First-principles data

FeCoSi₂ (P2₁/m, #11)
functional: r²SCAN
site magnetic moment (max.): 1.71 μB
μ0M: 0.00 T
abs(P(EF)): 0.00 %
energy change from FM to the most stable non-FM ordering: -43 meV per magnetic atom

Ti3V5Al (Imm2)
functional: r²SCAN
site magnetic moment (max.): 1.67 μB
μ0M: 0.00 T
abs(P(EF)): 0.00 %

YTi₃O₆ (Ia3̄, #206)
functional: r2SCAN+U
site magnetic moment (max.): 0.69 μB
μ0M: 0.00 T
energy change from FM to the most stable non-FM ordering: -25 meV per magnetic atom

SrMn₃O₄ (P2/m, #10)
functional: HSE06
site magnetic moment (max.): 4.30 μB
μ0M: 0.59 T
energy change from FM to the most stable non-FM ordering: -38 meV per magnetic atom

LiCu₂O₃ (I4̄m2, #119)
functional: r²SCAN
site magnetic moment (max.): 0.22 μB
μ0M: 0.00 T
abs(P(EF)): 0.00 %
energy change from FM to the most stable non-FM ordering: -8 meV per magnetic atom

AlTi2O4 (Fd-3m)
functional: r²SCAN
site magnetic moment (max.): 0.69 μB
μ0M: 0.00 T
abs(P(EF)): 0.00 %
energy change from FM to the most stable non-FM ordering: -25 meV per magnetic atom

Sm2Gd2Cu2TiO10 (P21/c)
functional: r2SCAN+U
remark: 4f moments left out
site magnetic moment (max.): 6.83 μB
μ0M: 0.00 T
energy change from FM to the most stable non-FM ordering: -73 meV per magnetic atom

CrSnRuO6 (P42nm)
functional: r2SCAN+U
site magnetic moment (max.): 2.32 μB
μ0M: 0.00 T
energy change from FM to the most stable non-FM ordering: -118 meV per magnetic atom

V(OH)F (R3m, #160)
functional: r2SCAN+rVV10
site magnetic moment (max.): 2.20 μB
μ0M: 0.00 T
energy change from FM to the most stable non-FM ordering: -47 meV per magnetic atom

π-Cr₃Ni₂N
functional: r²SCAN
site magnetic moment (max.): 2.22 μB
μ0M: 0.00 T
abs(P(EF)): 0.00 %
energy change from FM to the most stable non-FM ordering: -206 meV per magnetic atom

Al₃CrO₆ (R3, #146)
functional: r2SCAN+U
site magnetic moment (max.): 2.42 μB
μ0M: 0.00 T
energy change from FM to the most stable non-FM ordering: -2 meV per magnetic atom

LiVS2 (P63/mmc)
functional: r²SCAN
site magnetic moment (max.): 1.31 μB
μ0M: 0.00 T
energy change from FM to the most stable non-FM ordering: -105 meV per magnetic atom

sodium hyperoxide (C2/c, #15)
functional: HSE06+D3
site magnetic moment (max.): 0.31 μB
μ0M: 0.00 T

KBa₃Hf₂Nb₂O₁₂ (R3̄m, #166)
functional: r2SCAN+rVV10
remark: the magnetic order is undecided
site magnetic moment (max.): 0.22 μB
μ0M: 0.00 T
abs(P(EF)): 0.00 %
energy change from FM to the most stable non-FM ordering: -4 meV per magnetic atom

Ta11CoSi4 (P-1)
functional: r²SCAN
remark: the magnetic order is undecided
site magnetic moment (max.): 1.41 μB
μ0M: 0.07 T
abs(P(EF)): 2 %
energy change from FM to the most stable non-FM ordering: 1 meV per magnetic atom

Hf4NiSi (P4/mcc)
functional: r²SCAN
remark: the magnetic order is undecided
site magnetic moment (max.): 0.05 μB
μ0M: 0.05 T
abs(P(EF)): 9 %